Simulation summary

Cl₃IPbTl₂ (Cm, no. 8)
functional: HSE06 hybrid DFT
remark: doubtful
hole effective mass mh* harmonically averaged over directions: 1.082 m₀

Ge2STe3 (Cm), +0.8% biaxial strain in the (001) plane
functional: r2SCAN+D3(BJ)
remark: doubtful: a label or description may not fit the structure that was computed
a: 11.64 angstrom
cell length c: 6.662 angstrom
mass per unit volume: 4.528 g/cc
average nearest-neighbour interatomic distance: 2.426 angstrom
min. Ge–1NN distance: 2.259 angstrom
distance from Ge to its farthest first-shell neighbor: 2.259 angstrom

Cl₅K₂OW (I4mm, no. 107)
functional: MACE-MPA-0 (machine-learned potential)
frequency of the lowest Γ-point optical mode (negative values denote imaginary frequencies): -26.24 cm-1

In₂O₇Ti₂ (C2/m, no. 12), -2% equibiaxial strain in (001)
functional: MACE-MPA-0 (machine-learned potential)
strain-induced change in total energy: 7.215 meV atom⁻¹
direction-averaged in-plane stress σip (positive for tension): -4.140 GPa

Ga₆MgZn (P4/mmm, no. 123)
functional: GGA-PBEsol
volume per atom: 17.3 Å^3/atom

Cl₅Cs₂Tl (I4mm, no. 107)
functional: r2SCAN meta-GGA
static dielectric constant: 6.7

Hf₂N₂Se (Immm, no. 71)
functional: GGA-PBEsol
longitudinal acoustic velocity (polycrystalline average): 4.955 km/s
polycrystalline transverse sound velocity: 2.649 km/s
Debye temperature from elastic wave velocities: 342.0 K

ditungsten nitride (P6₃/mmc, no. 194)
functional: TM
volume per atom: 12.1 Å^3/atom

Ta2Mo3W (Cmmm)
functional: r2SCAN meta-GGA
volume per atom: 16.3 Å^3/atom

Al₂Cu₃Y (P6/mmm, no. 191)
functional: GGA-PBEsol
C33: 228.3 GPa
C44: 72.45 GPa
ħω_p (directional average): 5.055 eV
intraband plasma energy for polarisation parallel to the basal plane: 4.809 eV
Drude plasma frequency for light polarized along c: 5.515 eV
ρ0λ averaged over transport directions: 11.71 10⁻¹⁶ Ω m²

As₂F₂O₆Zr (P-3m1, no. 164)
functional: PET-OMAD-S+D3(BJ) (machine-learned potential)
remark: without LO-TO splitting
highest optical phonon frequency at Γ: 996 cm-1

LaPSeY (R3m, no. 160)
functional: PET-MAD-S 1.6 (machine-learned potential)
volume per atom: 25.8 Å^3/atom